Computed values

Calculations on Bi incorporated on the Zr sublattice in tetragonal Co2ZrSi2 in I4/mmm (1-in-5 replacement) with r2SCAN+rVV10 yield an electronic DOS in a window of about ±0.4 eV centered on the Fermi energy of 0.527 states/eV per atom.
Calculations on the (010) monoclinic ordered Cd0.4Zn0.6S surface in Cm (7.8 Å thick layer) with WC yield an electron affinity (EA) of 4.1 eV.
With HSE06, we obtain for the (010) monoclinic Zr2Ti2C3 surface in C2/m (6.5 Å thick layer) (remark: doubtful: it includes the strain energy of another functional's geometry) an E_surf of 3.2 J/m2.
With rev-vdW-DF2, we obtain for an ultrathin sheet of monoclinic WMoSSe3 in P21/m (2-layer-thick film) an electron effective mass m* of 0.81 m_0.
With PBEsol, we obtain for Bi incorporated on the Hf sublattice (site 1 of 2) in hexagonal ordered Hf0.75Zr0.25N in P63/mmc (5.56% Bi doping) an electronic DOS in a window of about ±0.4 eV centered on the Fermi energy of 0.252 states/eV per atom.
With HSE06, we obtain for Li incorporated on the Cd sublattice in orthorhombic Ba2CdSb2 in Ibam (25% Li doping) a calculated largest E_g near the Fermi energy of 0.842 eV and a calculated gap between the highest occupied and lowest unoccupied levels of 0.000 eV.
With LDA, we obtain for a neutral H interstitial defect in tetragonal Cu8Sb in I4/mmm (calculated in a cell of 27 atoms) an electronic DOS in a window of about ±0.4 eV centered on the Fermi energy of 0.280 states/eV per atom.
With HSE06, we obtain for the (001) tetragonal K2CdSnS4 surface in I-42m (16.8 Å thick layer) a calculated energy gap of 1.1 eV. When bulk K2CdSnS4 (monoclinic) is measured, the band gap is 2.2 eV.
With LDA, we obtain for V2Cl3Br3 in P-62m an electronic DOS in a window of about ±0.4 eV centered on the Fermi energy of 0.668 states/eV per atom, a spin polarisation in the vicinity of the Fermi level of 73.89 % and a highest spin magnetic moment among all atomic sites of 1.737 μ_B.
With LAK, we obtain for the (11-20) rhombohedral Mg2Pb3S4Se surface in R-3m (6.0 Å thick layer) an electron affinity (EA) of 4.2 eV.
Calculations on Ge2Si in C2 with HSE06 yield a V/N of 20 Å3/atom.
With r2SCAN, we obtain for a neutral Ru vacancy in cubic Ba2TiRuO6 in Fm-3m (calculated in a cell of 40 atoms) an average nearest-neighbor outward relaxation at the defect site of 0.165 angstrom and a maximum atomic displacement in the host lattice of 0.165 angstrom.
With r2SCAN+SOC, we obtain for the (110) tetragonal Y5Au4Al surface in P4/mmm (10.1 Å thick layer) an E_vac − E_F of 3.4 eV.
With HSE06, we obtain for a neutral Ag vacancy (11-fold site) in trigonal Ni4Ag3In3 in P-3m1 (calculated in a cell of 30 atoms) an electronic DOS in a window of about ±0.4 eV centered on the Fermi energy of 0.402 states/eV per atom.
With HSE06, we obtain for the (110) monoclinic MgAl2GeO6 surface in C2/c (12.5 Å thick layer) an electron affinity (EA) of 3.9 eV.
Calculations on Au incorporated on the Ag sublattice in cubic PtAg3 in Pm-3m (1-in-24 replacement) with AM05 (remark: doubtful: it includes the strain energy of another functional's geometry) yield an energy of substitution of -0.1 eV.